trigonal Hf₂BBi₂ (P3̄m1)
functional: DFT-r2SCAN
magnetic moment per atom: 0.00 Bohr magnetons per atom

CaY2V2Si3O12 (I41/acd)
functional: DFT-r2SCAN
magnetic moment per atom: 0.00 Bohr magnetons per atom

monoclinic La₃InGa₂N₆ (Cc)
functional: r²SCAN+rVV10
magnetic moment per atom: 0.00 Bohr magnetons per atom

monoclinic Ca₂MnN₃ (C2/c)
functional: DFT-r2SCAN
magnetic moment per atom: 0.00 Bohr magnetons per atom

Ag7Te4 (P4332)
functional: r²SCAN+rVV10
magnetic moment per atom: 0.00 Bohr magnetons per atom

tetragonal Sr₃AlHO₄ (I4/mcm)
functional: r²SCAN+rVV10
magnetic moment per atom: 0.00 Bohr magnetons per atom

monoclinic Bi₃Cu(PO₄)₃Cl (P2₁/m)
functional: DFT-HSE06
magnetic moment per atom: 0.00 Bohr magnetons per atom

monoclinic Li₂CdSnS₄ (C2/m)
functional: r²SCAN+rVV10
magnetic moment per atom: 0.00 Bohr magnetons per atom

cubic Lu₆Pd₁₆In₇ (Fm3̄m)
functional: DFT-r2SCAN
magnetic moment per atom: 0.00 Bohr magnetons per atom

cubic BaSrCrTaO₆ (F4̄3m)
functional: r²SCAN+rVV10
magnetic moment per atom: 0.00 Bohr magnetons per atom

hexagonal Ni₃CdB₂ (P6₂22)
functional: DFT-r2SCAN
magnetic moment per atom: 0.00 Bohr magnetons per atom

monoclinic La₂NiGaO₆ (C2/m)
functional: r²SCAN+U
magnetic moment per atom: 0.10 Bohr magnetons per atom

tetragonal V₂Bi (I4/mmm)
functional: DFT-r2SCAN
magnetic moment per atom: 0.00 Bohr magnetons per atom

monoclinic IrBi₂ (P2₁/c)
functional: DFT-r2SCAN
magnetic moment per atom: 0.00 Bohr magnetons per atom

orthorhombic PbCd₂O₄ (Pbam)
functional: DFT-r2SCAN
magnetic moment per atom: 0.00 Bohr magnetons per atom

spinel V₃O₄
functional: DFT-r2SCAN
remark: the magnetic order is undecided
magnetic moment per atom: 0.00 Bohr magnetons per atom

monoclinic Ag₅Fe₄Ga₃Se₁₂ (C2)
functional: DFT-r2SCAN
magnetic moment per atom: 0.00 Bohr magnetons per atom

orthorhombic Sc₄Pt₇Si₂ (Pbam)
functional: DFT-r2SCAN
magnetic moment per atom: 0.00 Bohr magnetons per atom

scrutinyite (lead(IV) oxide)
functional: DFT-HSE06
magnetic moment per atom: 0.00 Bohr magnetons per atom

monoclinic V₇O₈ (Cm)
functional: r²SCAN+U
remark: the magnetic order is undecided
magnetic moment per atom: 0.00 Bohr magnetons per atom

GdCo3B2 (P6/mmm)
functional: DFT-r2SCAN
remark: the magnetic order is undecided
magnetic moment per atom: 0.00 Bohr magnetons per atom
experiment: saturation moment per atom = 1.08 μB

orthorhombic magnesium metatitanate (MgTiO₃) (Ibca)
functional: DFT-r2SCAN
magnetic moment per atom: 0.00 Bohr magnetons per atom

rhombohedral Ru₅Os₃PdPt (R3̄m)
functional: HSE06+D3
magnetic moment per atom: 0.08 Bohr magnetons per atom

orthorhombic CsVO₂Cl₂ (Pnma)
functional: r²SCAN+rVV10
magnetic moment per atom: 0.00 Bohr magnetons per atom

monoclinic KBiO₂ (C2/c)
functional: DFT-HSE06
magnetic moment per atom: 0.00 Bohr magnetons per atom

trigonal MgB₁₆N₁₆ (P3m1)
functional: DFT-r2SCAN
magnetic moment per atom: 0.00 Bohr magnetons per atom

monoclinic Sc₃Mn₁₈Sn₁₉ (Cm)
functional: DFT-r2SCAN
remark: the magnetic order is undecided
magnetic moment per atom: 0.14 Bohr magnetons per atom

inverse perovskite Ca₃SnO
functional: DFT-r2SCAN
magnetic moment per atom: 0.00 Bohr magnetons per atom

orthorhombic ZnAl₄P₂Se₄ (C222)
functional: DFT-r2SCAN
magnetic moment per atom: 0.00 Bohr magnetons per atom

orthorhombic silver(I) molybdate (Ag₂MoO₄) (Cmcm)
functional: r²SCAN+rVV10
magnetic moment per atom: 0.00 Bohr magnetons per atom

rhombohedral Co₂RhIr (R3m)
functional: DFT-r2SCAN
magnetic moment per atom: 0.00 Bohr magnetons per atom

hexagonal Re₃B (P6₃22)
functional: DFT-r2SCAN
magnetic moment per atom: 0.00 Bohr magnetons per atom